Simulation summary

- a-InGaO (In:Ga = 1:2), In atom (with a share of the trapped electrons; neighbours O at 2.13, 2.14, 2.22 and 2.25 Å; H at 2.33 Å; nearest metal Ga at 2.62 Å; 1.63 Å from the defect) at an O vacancy holding one H (charge -1; as H on metal; the missing O was bonded to 2 In and 1 Ga; nearest metals In at 1.6 Å, Ga at 1.8 Å, In at 2.5 Å, Ga at 3.1 Å and Ga at 3.3 Å): r²SCAN (remark: a learned potential made the glass; metals trap two of the electrons, and in HSE06 such forms are almost never as stable as charge +1) gain of s electrons in the atom's sphere (relative to the same atom without the defect) 0.09
- F_ad on free-standing ML 2H-WS2 at 4% tensile biaxial strain: r2SCAN+rVV10 (remark: not checked against measurements) formation energy when neutral (from F2 gas) -0.51 eV
- bare Rh(111), ordered monolayer of the amine C18H39N (R-NH2 → RNH2*, R = octadecyl), 4.6 molecules per nm², 2 per cell: r2SCAN+rVV10 on rev-vdW-DF2 geometries (remark: not checked against measurements) reaction energy per molecule (from the uncoated surface and the gas, negative if favourable) -2.64 eV, work function of the uncoated surface 5.25 eV
- non-crystalline HfAl2O5, one triplet O2 molecule: transition-state theory on PBE0-D3(BJ) on r2SCAN+rVV10 geometries (remark: not checked against measurements; a learned potential made the glass; the search can miss sites where the gas takes an electron or reacts; for the intact gas, which may also react with the glass; uncertain by an order of magnitude or more; a real film may be far more permeable; in some cells the gas is partly an ion, which semilocal DFT favours, or the barrier is only a lower bound for its path, or a lower path may be missing, or some of the gas's spin passes to the glass, or one of the path's saddles is unconfirmed, so the barrier may be too low, or what the saddle joins is unconfirmed, or the top is approximate, as no saddle converged, or another electronic state may be lower) log10 of the permeability in mol/(m s Pa) (dilute gas, 25 °C, median over 5 cells) -84.3, log10 of the permeability in mol/(m s Pa) (dilute gas, 200 °C, median over 5 cells) -59.1, log10 of the permeability in mol/(m s Pa) (dilute gas, 400 °C, median over 5 cells) -46.2